| Formula | Symmetry | System | Functional | Remark | Result |
|---|---|---|---|---|---|
| CoCuO$_{3}$ | R$\bar{3}$, no. 148 | Co-site Rh, 1 in 8 | DFT (PBEsol) | - | mean density of states in a window of roughly ±0.4 eV centred on E$_{F}$ 0.807 states/eV per atom; near-E$_{F}$ spin polarization -0.85 %; largest local spin magnetic moment μ$_{spin}$ 0.301 Bohr magnetons |
| stannite Cu2CdSnSe4 | I-42m | Ti substituting for Cu, 1 in 10 | B1WC | doubtful: the k-mesh, or the interpolation on it, may be too coarse | net magnetic moment of the simulation cell (spin only) 1 Bohr magnetons; largest local spin magnetic moment μ$_{spin}$ 0.889 Bohr magnetons |
| Hg3Se2Te | Pmm2 | Sb substituting for Te, 1 in 4 | r²SCAN+SOC | doubtful: it includes the strain energy of another functional's geometry | substitutional energy 0.92 eV |
| Ba$_{3}$UAgS$_{6}$ | R$\bar{3}$c, no. 167 | U-site Ta, 1 in 4 | DFT (r2SCAN) | - | substitutional energy 2.12 eV |